First-principles data

## Ru(CH2C(CH)CH2)(CO)3 adsorbed on Ru/Si-terminated CsCl-type RuSi(110)
r2SCAN+rVV10//rev-vdW-DF2 results
remark: the same calculation in rev-vdW-DF2 missed its lab check
formation energy relative to Ru(s), CH4(g), H2O(g) and H2(g): 9.77 eV